## amorphous SiO2 with a methylated surface, used as a model of SiOCH, having 2.8 Si-CH3 and 1.4 OH per square nanometer, reaction C2H3O2* + H2O → AcOH + OH* at a full inhibitor layer of acetic acid (bound by AcOH + OH* → C2H3O2* + H2O; 0.7 per nm²), 1.45 nm² cell, gas at 10 Pa
transition-state theory on ωB97M-V//r²SCAN+rVV10 results
remark: r2SCAN+rVV10 missed its lab check on layers' densities and losses; one patch of a glass that a learned potential made; the slab may have a lower form
Arrhenius activation energy for reaction from the adsorbed state (250 °C): 0.51 eV
log k (base 10, k in s⁻¹) for the surface reaction from the adsorbed state at 250 °C: 5.2
log10(k_rev/s⁻¹) at 250 °C: 6.3
lg(k_des/s⁻¹) for gaseous product desorption, T = 250 °C: 13.0
log10 of the reactive sticking probability at 250 °C: -6.3